Simulation summary

At the DD-r²SCAN level, the vacancy-Si pair (VC–SiC) in diamond (C) (net spin 1 μB at charge -1 and 0 μB at charge -2) (remark: such values missed their lab check) shows an energy released on relaxing charge state -1 from the equilibrium geometry of charge state -2 to its own of 0.08 eV, a HR factor, q = -1, starting at the q = -2 geometry of 0.84, an effective phonon energy ħΩ in charge state -1, along the -1/-2 configuration coordinate of 99 meV, an energy released on relaxing charge state -2 from the equilibrium geometry of charge state -1 to its own of 0.09 eV, a HR factor, q = -2, starting at the q = -1 geometry of 0.84 and an effective phonon energy ħΩ in charge state -2, along the -1/-2 configuration coordinate of 102 meV.
According to r2SCAN, an In atom (bonded to 5 O; 2.90 Å from the defect) at interstitial H (charge -1; as a hydroxyl; nearest metals Ga at 2.5 Å, In at 2.5 Å, In at 2.9 Å, In at 2.9 Å and Ga at 2.9 Å) in amorphous oxide of In and Ga in the atomic ratio 2:1 (remark: not checked against measurements; a learned potential made the glass; metals trap two of the electrons, and in HSE06 such forms are almost never as stable as charge +1; includes a lasting rearrangement of the glass; without the cell's charged background, about 0.2 eV higher per unit of positive charge; with the core hole its sign may differ) has an initial-state contribution to the In 1s binding energy shift from the average over In atoms in the defect-free film of 0.03 eV and an initial-state In 1s core-level shift (CLS) from the same atom's binding energy in the pristine structure of 0.02 eV.